r²SCAN run on tetragonal ordered PbMo0.5W0.5O4 (I-4) finished: volume = 15.0 Å³ per atom
MACE-MPA-0 (machine-learned potential) run on orthorhombic TiWO4 (Pmn21) (remark: doubtful: it relaxed to a cell whose proportions differ from the given one's by over 8%) finished: volume = 11.6 Å³ per atom
GGA-PBEsol run on Li6Cl5Br (P2/m), neutral Cl vacancy (site 2 of 3), 24-atom cell finished: mean outward shift of the defect site's first shell of neighbours = -0.021 Å, largest shift of a host atom = 0.030 Å
GGA-PBEsol run on hexagonal Ag3As (P63cm), neutral Ag-site vacancy (site 3 of 4), 24-atom cell, Ag-rich growth conditions finished: defect formation energy = 0.18 eV
GGA-PBE run on (010) orthorhombic SnCd2O4 surface, 14.9 Å thick film finished: ionization potential = 5.87 eV
optB88-vdW run on trigonal Co7Ir3 (P3m1) finished: density of states within about 0.4 eV of the Fermi level = 1.165 states/eV per atom, spin polarisation near the Fermi level = -18.40 %, largest spin moment on one atom = 1.594 μB
GGA-PBEsol run on (010) orthorhombic Ta3CN2 surface (Amm2), 18.3 Å thick film finished: mean distance to the nearest neighbour = 2.064 Å, distance between the film's outermost nuclei = 17.34 Å, shortest distance between two atoms = 1.976 Å
GGA-PBEsol run on (010) orthorhombic ordered Hf0.2Zr0.8N surface (Immm), 6.8 Å thick film finished: mean distance to the nearest neighbour = 2.203 Å, distance between the film's outermost nuclei = 4.727 Å, shortest distance between two atoms = 2.124 Å
LDA run on HfTi3 (P63/mmc), (0001) surface, 9.3 Å film finished: work function = 4.54 eV
LDA run on tiemannite (HgSe), (110) slab, 13.0 Å thick film finished: calculated smallest direct gap = 0.258 eV [experiment: bulk HgSe (F-43m): band gap = 0.0 eV (zero-gap material)]
HSE06@PBE run on W2Mo2Te5Se3, sheet (remark: doubtful) finished: ionization potential = 5.02 eV
GGA-PBEsol run on L10 NiPd (P4/mmm), (110) surface, 5.7 Å film finished: mean distance to the nearest neighbour = 2.535 Å, distance between the film's outermost nuclei = 3.824 Å, shortest distance between two atoms = 2.486 Å
LDA run on Zr5CN4 (R-3m), Hf substituting for Zr (site 3 of 3), 5% Hf finished: density of states within about 0.4 eV of the Fermi level = 0.287 states/eV per atom
GGA-PBEsol run on (0001) trigonal Te surface, 15.9 Å thick film finished: surface energy = 0.48 J/m²
PET-OMat-S (machine-learned potential) run on tetragonal ordered In0.25Ga0.25Al0.5N (I-4) finished: volume = 12.1 Å³ per atom
GGA-PBEsol run on (10-10) hcp Pd surface (P63/mmc), 9.4 Å thick film finished: work function = 5.28 eV [experiment: Pd (Fm-3m): work function = 5.1 eV]
PBE+D3(BJ) run on monoclinic Mo2NbS6 (Cm), 2D form, 1-layer-thick film finished: calculated band gap = 0.00 eV
LDA run on D03 Fe3Si, As substituting for Si, 1 out of 8 finished: lattice constant a = 5.484 Å, mean distance from the doped site to its 8 nearest neighbours = 2.382 Å, change in volume per atom = 0.785 %
PET-MAD-S 1.6 (machine-learned potential) run on (111) Au surface, 14.1 Å thick film finished: surface energy = 0.83 J/m² [experiment: Au (fcc, Fm-3m): mean surface energy = 1.4 J/m² (solid surface tension)]
PET-OMat-S (machine-learned potential) run on rhombohedral GaZnPtSr (R3m) finished: lowest optical phonon at the zone centre (negative if imaginary) = 75.73 cm⁻¹
r²SCAN run on (110) fluorite-type ScH2 surface, 8.4 Å thick film finished: distance between the film's outermost nuclei = 6.990 Å, shortest distance between two atoms = 1.953 Å
GGA-PBEsol run on (10-10) wurtzite AlP surface, 10.0 Å thick film finished: surface energy = 0.87 J/m²
GGA-PBE run on (100) orthorhombic W3Ge2Si4 surface (Fmm2), 9.2 Å thick film finished: surface energy = 2.01 J/m²
GGA-PBE run on monoclinic Mo4Nb3 (C2/m) finished: shortest distance between two atoms = 2.734 Å
r²SCAN+D3(BJ) run on trigonal Ge3C (P-3m1) finished: density of states within about 0.4 eV of the Fermi level = 0.115 states/eV per atom
GGA-PBEsol run on (110) orthorhombic MoB4 surface (Immm), 12.6 Å thick film finished: mean distance to the nearest neighbour = 1.835 Å, distance between the film's outermost nuclei = 10.70 Å, shortest distance between two atoms = 1.675 Å
rev-vdW-DF2 run on rhombohedral GeBi2Te4 (R-3m), 2D form, 2 layers thick finished: hole mass (harmonic mean over directions) = 0.269 m_e
GGA-PBE run on YCl, 2D form finished: work function = 4.70 eV
r²SCAN run on trigonal TiTl2F6 (P-3m1) finished: calculated smallest direct gap = 4.003 eV
HSE06@PBE run on rhombohedral ordered RuGe0.25Si0.75 (R3), neutral Ge-on-Si antisite, cell size N_atoms = 32 finished: calculated widest gap near the Fermi level = 0.642 eV, calculated gap between filled and empty levels = 0.642 eV
r²SCAN run on t-HfO2 (remark: doubtful) finished: hole mass (harmonic mean over directions) = 1.240 m_e
r²SCAN run on monoclinic NiCoSi4 (C2/m) finished: density of states within about 0.4 eV of the Fermi level = 0.162 states/eV per atom